First-principles data

DFT (PBE) gives Ga$_{2}$AlN$_{3}$ in #156 a cell parameter a of 3.181 angstrom, a lattice parameter c of 7.796 angstrom, a theoretical density of 5.066 g cm⁻³ and a nearest-neighbor distance averaged over all atoms of 1.933 angstrom.